With r²SCAN+D3(BJ), we obtain for Sb2Se2Te in No. 166 a lattice parameter a of 4.115 angstrom and a lattice parameter c of 29.48 angstrom. When it is measured, a = 4.12, c = 29.5 Å (hexagonal, single crystal, approximate, end of single-phase solid solution range).

Calculations on the (0001) surface of AgSnCl3 in R-3 (12.0 Å film) with PBEsol yield an electron affinity χ of 3.9 eV.

Calculations on ordered In0.8Ga0.2P0.4As0.6 in No. 5 with r²SCAN+D3(BJ)-ATM yield an E_f of -0.4 eV/atom.

Calculations on the (010) surface of Ga5NPAs3 in Cm (3.8 Å film) with PET-OMat-S+D3(BJ) (machine-learned potential) yield a surface energy per unit area of 0.7 J/m^2.

Calculations on a Nb-on-Hf substitution (NbHf) (15-fold site) in Hf3Se in No. 63 (1-in-18 replacement) with optB88-vdW yield a density of electronic states g(E) within roughly 0.4 eV on either side of the Fermi level of 0.673 states/eV per atom.

With PBEsol+D3, we obtain for Cs5AgBr4 in No. 139 a calculated minimum direct energy gap of 1.672 eV.

Calculations on a Cr-on-Si substitution (CrSi) in thortveitite-type Y2Si2O7 (10% Cr doping) with PBEsol+DMFT yield a highest long-lived on-site d-electron moment in the paramagnetic (PM) phase of 1.983 μ_B and a largest unscreened (instantaneous) d-shell local moment of 2.317 μ_B.

Calculations on the (100) SrIr2As2 surface in No. 139 (6.1 Å thick film) with r²SCAN+SOC yield an E_vac − EF of 4.2 eV.

With rVV10, we obtain for TaW4S9Te in No. 160 a density of electronic states g(E) within roughly 0.4 eV on either side of the Fermi level of 0.175 states/eV per atom.

Calculations on a neutral Cr monovacancy (VCr) in NaCaCrH6 in No. 216 (36-atom supercell, referenced to the pure elements) with rMS-RPBEl (remark: doubtful: it includes the strain energy of another functional's geometry) yield a ΔEf of 2.6 eV.

Calculations on the (100) surface of SrPdNiSb2 in P4/nmm (4.5 Å film) with PBEsol yield a density of electronic states g(E) within roughly 0.2 eV on either side of the Fermi level of 0.693 states/eV per atom.

With r2SCAN, we obtain for neutral N in an interstitial position (N_i) in Ta5WMo6 in No. 71 (supercell of 24 atoms) a displacement d_max of the most displaced host atom of 0.287 angstrom.

With r2SCAN, we obtain for the (11-20) surface of SrZnBiH in P3m1 (11.2 Å film) an electron affinity χ of 3.0 eV.

Calculations on the (010) surface of Ba3Cu2O5 in Immm (8.1 Å film) with WC (remark: doubtful: it includes the strain energy of another functional's geometry) yield a surface energy per unit area of 0.8 J/m^2.

With r2SCAN, we obtain for the (11-20) BaAuO2 surface in No. 194 (10.5 Å thick film) a mean NN distance of 2.082 angstrom, a slab thickness between the outermost nuclei of 8.246 angstrom and a smallest interatomic separation of 1.885 angstrom.

With PBEsol, we obtain for the (001) surface of Ti4MnSe8 in F-43m (15.5 Å film) a magnetic moment per atom of 0.4 μ_B/atom.

Calculations on ordered ScSbSe0.5S2.5 in No. 6 with r²SCAN+rVV10 yield a hole effective mass mh* harmonically averaged over directions of 0.627 m_e and a mixing enthalpy with respect to P21/m ScSbSe3 and P21/m ScSbS3 of -0.222 meV per atom.

With EV93, we obtain for a freestanding sheet of ordered Sn0.5Ge0.5SSe in No. 11 (4L) (remark: doubtful) an average electron effective mass of 0.36 m_e.

Calculations on the (101) surface of Y2ScCu3 in P4/mmm (15.9 Å film) with r2SCAN yield a mean NN distance of 2.811 angstrom, a slab thickness between the outermost nuclei of 14.76 angstrom and a smallest interatomic separation of 2.723 angstrom.

With PBEsol, we obtain for a neutral Ta antisite on the Zr site (TaZr) (site 1 of 2) in a sheet of Zr2TaSnSe8 (36-atom supercell, referenced to the pure elements) a ΔEf of 1.6 eV.

Calculations on a Mg-on-Si substitution (MgSi) in BaSi2 in No. 212 (1-in-16 replacement) with r2SCAN yield a ΔE_sub of 0.5 eV.

Calculations on a freestanding sheet of BiRhBr6 in No. 5 (3L) with TM yield an ionization potential (IP) of 6.3 eV.

With r2SCAN, we obtain for a (001)-cut slab of HfIn2 (~13 Å thick, outermost In replaced by Zn) a density of electronic states g(E) within roughly 0.2 eV on either side of the Fermi level of 0.487 states/eV per atom.

Calculations on the (100) RuPS surface in No. 14 (10.7 Å thick film) with rev-vdW-DF2 yield an ionization potential (IP) of 5.5 eV.